At the DFT-PBEsol level, C5MoSi3Ta (R3m) shows a density of states within about 0.2 eV of the Fermi level of 0.380 states/eV per atom.

According to DFT-r2SCAN, Al4MnNi2Ru (P4/mmm) has a density of states within about 0.2 eV of the Fermi level of 0.437 states/eV per atom, a spin polarisation near the Fermi level of 2.46 % and a largest spin moment on one atom of 3.162 μB.

According to DFT-HSE06, Ni7Pt (P-6m2) (+1.2% isotropic strain within the (0001) plane) (remark: doubtful: the cells may be in different spin or electronic states, so their differences needn't come from the stated change) has a density of states within about 0.2 eV of the Fermi level of 0.293 states/eV per atom, a spin polarisation near the Fermi level of -28.35 % and a largest spin moment on one atom of 0.958 μB.

According to vdW-DF-cx, Ti2Ir5Mn (Amm2) has a density of states within about 0.2 eV of the Fermi level of 0.835 states/eV per atom, a spin polarisation near the Fermi level of -6.04 % and a largest spin moment on one atom of 2.903 μB.

At the BLYP level, Y4Ir3Au (P4/mmm) (+3% uniaxial strain along [100], other dimensions held) (remark: doubtful) shows a density of states within about 0.2 eV of the Fermi level of 0.494 states/eV per atom.

At the DFT-PBEsol level, TiAl3-type Pt3V (-0.75% isotropic strain within the (100) plane) shows a density of states within about 0.2 eV of the Fermi level of 0.938 states/eV per atom, a mean Fermi velocity of 3.053 10⁵ m/s, a spin polarisation near the Fermi level of 24.83 %, a largest spin moment on one atom of 0.441 μB, an energy relative to the unstrained cell of 1.873 meV/atom and a mean in-plane stress, positive in tension of -2.607 GPa. Experiment gives unstrained Pt3V (phase not stated) an ordered moment of 1 μB (for V, 1.7 K, atomically ordered).

At the DFT-HSE06 level, ordered Pd4Te0.5S0.5 (P-4) shows a density of states within about 0.2 eV of the Fermi level of 0.339 states/eV per atom.

According to r²SCAN+D4, In2Sb2Se3Te3 (P2/m) has a density of states within about 0.2 eV of the Fermi level of 0.273 states/eV per atom.

At the DFT-PBEsol level, ordered Sr2.5Ca0.5Cd2 (P4/mmm) (-1% isotropic strain within the (001) plane) shows a density of states within about 0.2 eV of the Fermi level of 0.796 states/eV per atom, an energy relative to the unstrained cell of 1.208 meV/atom and a mean in-plane stress, positive in tension of -0.463 GPa.

At the BLYP level, TiPd2Ag4 (C2/m) (-1% uniaxial strain along [010]) shows a density of states within about 0.2 eV of the Fermi level of 0.459 states/eV per atom.

At the DFT-r2SCAN level, Nb5Se4 (I4/m) (+1.5% axial strain in the [100] direction) shows a density of states within about 0.2 eV of the Fermi level of 0.500 states/eV per atom, an energy relative to the unstrained cell of 1.015 meV/atom and a uniaxial stress, positive in tension of 1.249 GPa.

At the DFT-r2SCAN level, Pb3Si2Sn5 (Imm2) (-4.5% isotropic strain within the (010) plane) shows a density of states within about 0.2 eV of the Fermi level of 0.179 states/eV per atom and a mean in-plane stress, positive in tension of -3.330 GPa.